Task: estimate the HSE06 result for PbEuO<sub>2</sub>H<sub>2</sub>Br<sub>2</sub> (space group Cm, monoclinic).
Answer: calculated least direct gap 1.79 eV

Q: What does r2SCAN+rVV10 give for UMgTl<sub>2</sub>Te<sub>4</sub> (space group P2/m, monoclinic)?
A: The formation energy is -0.8 eV per atom.